Simulation summary

Ge(111) with a full layer of H, one on each top Ge atom, etch step (*Ge)3Ge(OCH3) + HCl(g) → (*Ge)2GeCl(OCH3) + *GeH (HCl breaking the Ge-Ge back bond), periodic surface cell, 1.25 nm² in area / r²SCAN+rVV10 / interatomic Ge-Cl distance in the activated complex (bond made by the reaction) 2.88 Å / interatomic Ge-H distance in the activated complex (bond made by the reaction) 1.76 Å / chlorine-hydrogen distance in the transition-state geometry, for the bond that breaks 1.87 Å / Ge-Ge distance at the transition state, a bond that the reaction breaks 2.96 Å / lower bound on the magnitude of the transition-state imaginary frequency 538 cm^-1